First-principles data

DFT (r2SCAN) run on monoclinic Co4 Hf5 in C2/m finished: partial DOS of Hf 5d states at E_F per eV and Hf atom = 0.68, partial DOS of Co 3d states at E_F per eV and Co atom = 0.64
DFT (r2SCAN) run on cubic C18 Mn13 Y10 in I-43m finished: partial DOS of Y 4d states at E_F per eV and Y atom = 0.070, partial DOS of Mn 3d states at E_F per eV and Mn atom = 0.18, partial DOS of C 2p states at E_F per eV and C atom = 0.043
DFT (r2SCAN) run on tetragonal Au2 Cu9 Zn1 in P4/mmm finished: partial DOS of Cu 3d states at E_F per eV and Cu atom = 0.095, partial DOS of Au 5d states at E_F per eV and Au atom = 0.086, partial DOS of Zn 3d states at E_F per eV and Zn atom = 0.009
r2SCAN+rVV10 run on Ag6CdTe4 in I-42m finished: partial DOS of Ag 4d states at E_F per eV and Ag atom = 0.002, partial DOS of Cd 4d states at E_F per eV and Cd atom = 0.00, partial DOS of Te 5s states at E_F per eV and Te atom = 0.00, partial DOS of Te 5p states at E_F per eV and Te atom = 0.015
DFT (r2SCAN) run on tetragonal Cr1 Mn2 V3 in P4/mmm finished: partial DOS of V 3d states at E_F per eV and V atom = 0.37, partial DOS of Cr 3d states at E_F per eV and Cr atom = 0.21, partial DOS of Mn 3d states at E_F per eV and Mn atom = 0.25
r2SCAN+rVV10 run on hexagonal Se1 Te2 in P63/mmc finished: partial DOS of Te 5s states at E_F per eV and Te atom = 0.005, partial DOS of Te 5p states at E_F per eV and Te atom = 0.085, partial DOS of Se 4p states at E_F per eV and Se atom = 0.077
DFT (r2SCAN) run on orthorhombic Ge1 Rh2 Sb1 in Pmc21 finished: partial DOS of Rh 4d states at E_F per eV and Rh atom = 0.15, partial DOS of Ge 4s states at E_F per eV and Ge atom = 0.023, partial DOS of Ge 4p states at E_F per eV and Ge atom = 0.11, partial DOS of Sb 5s states at E_F per eV and Sb atom = 0.019, partial DOS of Sb 5p states at E_F per eV and Sb atom = 0.10
DFT (r2SCAN) run on YRuAl4 in Pmma finished: partial DOS of Y 4d states at E_F per eV and Y atom = 0.38, partial DOS of Ru 4d states at E_F per eV and Ru atom = 0.46, partial DOS of Al 3p states at E_F per eV and Al atom = 0.21
DFT (r2SCAN) run on orthorhombic Ge1 Ni1 Tb1 in Pnma finished: partial DOS of Tb 5d states at E_F per eV and Tb atom = 0.52, partial DOS of Ni 3d states at E_F per eV and Ni atom = 0.67, partial DOS of Ge 4s states at E_F per eV and Ge atom = 0.021, partial DOS of Ge 4p states at E_F per eV and Ge atom = 0.45
DFT (r2SCAN) run on monoclinic In1 Pd4 Pt2 in C2/m finished: partial DOS of Pd 4d states at E_F per eV and Pd atom = 0.71, partial DOS of Pt 5d states at E_F per eV and Pt atom = 1.14, partial DOS of In 5s states at E_F per eV and In atom = 0.077, partial DOS of In 5p states at E_F per eV and In atom = 0.15
r2SCAN+rVV10 run on K2SrZnBi2 in Pmc21 finished: partial DOS of Sr 4d states at E_F per eV and Sr atom = 0.001, partial DOS of Zn 3d states at E_F per eV and Zn atom = 0.00, partial DOS of Bi 6s states at E_F per eV and Bi atom = 0.00, partial DOS of Bi 6p states at E_F per eV and Bi atom = 0.010
DFT (r2SCAN) run on cubic Fe2 N1 Nb4 in Fd-3m finished: partial DOS of Nb 4d states at E_F per eV and Nb atom = 0.57, partial DOS of Fe 3d states at E_F per eV and Fe atom = 0.76, partial DOS of N 2p states at E_F per eV and N atom = 0.055
DFT (r2SCAN) run on orthorhombic B2 C4 Mn23 in Imm2 finished: partial DOS of Mn 3d states at E_F per eV and Mn atom = 0.65, partial DOS of B 2p states at E_F per eV and B atom = 0.14, partial DOS of C 2p states at E_F per eV and C atom = 0.11
DFT (r2SCAN) run on orthorhombic Gd1 In2 Pd1 in Cmcm finished: partial DOS of Gd 5d states at E_F per eV and Gd atom = 0.64, partial DOS of Gd 4f states at E_F per eV and Gd atom = 0.040, partial DOS of Pd 4d states at E_F per eV and Pd atom = 0.13, partial DOS of In 5s states at E_F per eV and In atom = 0.045, partial DOS of In 5p states at E_F per eV and In atom = 0.34
DFT (r2SCAN) run on cubic Co2 Fe1 W1 in Fm-3m finished: partial DOS of W 5d states at E_F per eV and W atom = 0.59, partial DOS of Fe 3d states at E_F per eV and Fe atom = 1.00, partial DOS of Co 3d states at E_F per eV and Co atom = 0.28
r2SCAN+rVV10 run on orthorhombic Bi1 Ge2 Sr2 in Cmmm finished: partial DOS of Sr 4d states at E_F per eV and Sr atom = 0.31, partial DOS of Ge 4s states at E_F per eV and Ge atom = 0.040, partial DOS of Ge 4p states at E_F per eV and Ge atom = 0.31, partial DOS of Bi 6s states at E_F per eV and Bi atom = 0.033, partial DOS of Bi 6p states at E_F per eV and Bi atom = 0.51